DFT results

compound; system; functional; remark; share of the assigned vibration in the band [%]
β-Si3N4(0001) with 6.0 NH2/nm² and 6.0 NH/nm²; "band of the rock of NH2 bonded to two Si (one mode per cell) at the reacting site after the step N-MoF5* + N2H4 → N-MoF4(NHNH2)* + HF (earlier: MoF6 binds at N-H and loses F as HF; one surface proton had also moved), simulation cell of 1.5 nm²"; r²SCAN+rVV10; "the product may have lower forms; less sure, as it couples to atoms that were held"; 75